DFT results

CuAgCoBr4 (I-4) was studied in BEEF-vdW, where its mean atomic volume equals 30.0 Å^3/atom.

Within MS1, GeSi9 (I-4) is found to have a mean atomic volume of 20.4 Å^3/atom.

CaAg2In (Fm-3m) was studied in rSCAN, where its mean atomic volume equals 21.5 Å^3/atom.

Within rVV10, Zr3S2Se4 (R3) (uniaxially strained by -1% along [0001]) is found to have a mean atomic volume of 24.9 Å^3/atom.

CuRhF4 (Cmmm) was studied in r2SCAN+D3(BJ), where its mean atomic volume equals 12.0 Å^3/atom.

La2Sc4InGa5 (I4/mmm) was studied in r2SCAN, where its mean atomic volume equals 21.8 Å^3/atom.

Within HSE06, Rb2PtF6 (Fm-3m) is found to have a mean atomic volume of 18.6 Å^3/atom.

Within r2SCAN+SOC, Fr2Cs3NaH6 (Cm) is found to have a mean atomic volume of 29.5 Å^3/atom.

Within rMS-RPBEl, ZrAu6Al (P4/mmm) is found to have a mean atomic volume of 17.5 Å^3/atom.

SrCaPt2Zn (Imm2) was studied in r2SCAN+rVV10, where its mean atomic volume equals 21.8 Å^3/atom.

K2Li2HfSe4 (C2/m) was studied in r2SCAN+D3(BJ)-ATM, where its mean atomic volume equals 23.7 Å^3/atom.

Al2PAs (P3m1) (at 1 GPa) was studied in GFN1-xTB (tight binding), where its mean atomic volume equals 21.1 Å^3/atom.

Within HSE06, AgLi2LaP2 (P-3m1) (uniaxially strained by +3% along [0001]) is found to have a mean atomic volume of 18.4 Å^3/atom.

In4Al2As3Sb3 (P3m1) was studied in AM05, where its mean atomic volume equals 29.8 Å^3/atom.

BaPdCdGa (R3m) (+2% uniaxial strain along [0001]) was studied in PET-OMAD-S (machine-learned potential), where its mean atomic volume equals 25.9 Å^3/atom.

Within HSE06, TaNbC2 (P-6m2) is found to have a mean atomic volume of 12.9 Å^3/atom.

Cd2PbO4 (C2/m) was studied in r2SCAN+rVV10, where its mean atomic volume equals 14.0 Å^3/atom.

Ti4TaC4 (I4/m) was studied in r2SCAN+SOC, where its mean atomic volume equals 11.4 Å^3/atom.

InAl2P2As (I-4m2) was studied in r2SCAN, where its mean atomic volume equals 22.9 Å^3/atom.

Ni4Ag (Immm) was studied in GAM, where its mean atomic volume equals 12.7 Å^3/atom.

KRbH2F4 (I422) (at 4 GPa) was studied in PET-MAD-S 1.6 (machine-learned potential), where its mean atomic volume equals 13.0 Å^3/atom.

Within HSEsol, YScAu (I4mm) is found to have a mean atomic volume of 23.9 Å^3/atom.

Within SevenNet-l3i5 (machine-learned potential), Ca2Hf3O8 (C2/m) is found to have a mean atomic volume of 14.3 Å^3/atom.

InAl2GaP2Bi2 (Amm2) was studied in PBEsol, where its mean atomic volume equals 26.9 Å^3/atom.